Calculated properties

## CuZnPb2O6 (No. 146)
PW91 results
remark: doubtful: it includes the strain energy of another functional's geometry
E_form: -0.86 eV/atom

## Pb2TiNbO6 (P4/mmm)
PBE+rVV10L results
remark: doubtful: it includes the strain energy of another functional's geometry
E_form: -2.24 eV/atom

## Tl2TeI6 (Fm-3m)
vdW-DF results
remark: doubtful: it includes the strain energy of another functional's geometry
E_form: -0.73 eV/atom

## HfOsSi (No. 189)
DFT (PBEsol) results
E_form: -0.87 eV/atom

## Dy3Mn2B3C3 (No. 176)
DFT (PBE) results
E_form: -0.40 eV/atom

## PbTiO2Se (No. 123)
DFT (LDA) results
E_form: -1.82 eV/atom

## Mg4H7F (No. 38)
DFT (PBEsol) results
E_form: -0.62 eV/atom

## AuGaSeTe (P4mm)
DFT (r2SCAN) results
E_form: -0.04 eV/atom

## Al3PAs2 (Cmc21)
DFT (PBEsol) results
E_form: -0.48 eV/atom

## GeZnO2 (No. 99)
DFT (LDA) results
remark: doubtful: it includes the strain energy of another functional's geometry
E_form: -1.21 eV/atom

## GeSc2Se2Te2 (No. 119)
revPBE results
E_form: -1.02 eV/atom

## rock-salt LaS (No. 225)
PW91 results
E_form: -2.27 eV/atom
measured: formation enthalpy -109 kcal/mol (298 K)

## zinc-blende GaP (No. 216)
DFT (PBEsol) results
E_form: -0.41 eV/atom
measured: formation enthalpy -102 kJ/mol (cubic)

## Na3NbO8 (No. 121)
DFT (PBEsol) results
E_form: -1.37 eV/atom

## Cs2PdAuF6 (Fm-3m)
BLYP results
remark: doubtful: it includes the strain energy of another functional's geometry
E_form: -1.88 eV/atom

## NiMgTi2O6 (No. 146)
PW91 results
remark: doubtful: it includes the strain energy of another functional's geometry
E_form: -2.63 eV/atom

## Ga4PAs2Sb (Pmm2)
DFT (LDA) results
remark: doubtful: it includes the strain energy of another functional's geometry
E_form: -0.26 eV/atom

## Li2NbSe2 (No. 115)
WC results
E_form: -0.56 eV/atom

## Ta2TiC2Si (No. 107)
DFT (r2SCAN) results
remark: doubtful: it includes the strain energy of another functional's geometry
E_form: -0.49 eV/atom

## LiLaZn4Ge4 (No. 99)
SevenNet-0 (machine-learned potential) results
E_form: -0.30 eV/atom

## InGaTe2, sheet
MACE-MPA-0+D3(BJ) (machine-learned potential) results
E_form: -0.23 eV/atom

## AuPAsI (No. 25)
r²SCAN+rVV10 results
remark: doubtful: it includes the strain energy of another functional's geometry
E_form: 0.31 eV/atom

## RuCu (Cmmm)
DFT (PBEsol) results
E_form: 0.42 eV/atom

## A15 Nb3Ga (Pm-3n)
PET-OMAD-S (machine-learned potential) results
E_form: -0.20 eV/atom

## Rb3VTi7O17 (Cm)
PBE+U results
E_form: -3.21 eV/atom

## ordered Ga0.2Al0.8P (No. 160)
DFT (PBEsol) results
E_form: -0.54 eV/atom

## akimotoite (MgSiO3) (No. 148)
MACE-MPA-0+D3(BJ) (machine-learned potential) results
E_form: -2.98 eV/atom
measured: formation enthalpy -1490 kJ/mol (ilmenite, 298 K)

## ReAg (No. 221)
DFT (r2SCAN) results
E_form: 1.31 eV/atom

## Sc5VN6 (No. 164)
PET-OMat-S (machine-learned potential) results
E_form: -1.81 eV/atom

## TaVN (No. 156)
PET-OMAD-S (machine-learned potential) results
E_form: -0.98 eV/atom

## InBAsSb (No. 160)
PET-OMat-S (machine-learned potential) results
remark: doubtful: it includes the strain energy of another functional's geometry
E_form: 0.17 eV/atom

## Sc5In2N7 (No. 12), C2/m chemical order, 33% hetero-pairs
RPBE results
remark: doubtful: it includes the strain energy of another functional's geometry
E_form: -1.07 eV/atom